Simulation summary

The (001) surface of Y3Ge2Si2 (C2/m) (6.7 Å film) was studied in r2SCAN+SOC, where its density of electronic states g(E) within roughly 0.2 eV on either side of the Fermi level equals 0.559 states/eV per atom.

Within r2SCAN+D3(BJ), a substitutional phosphorus impurity at the selenium site (P_Se) (site 4 of 4) in Mo3ReSe8 (Imm2) (sublattice concentration 1/16) is found to have a substitutional energy of -0.1 eV.

Within HSE06 hybrid DFT, the (11-20) surface of La2Pt3PdSn2 (P3m1) (9.2 Å film) is found to have a vacuum work function of 3.7 eV.

Nb2Ru4LiIn (P4/mmm) was studied in GGA-PBEsol, where its average volume per atom equals 15 A^3/atom.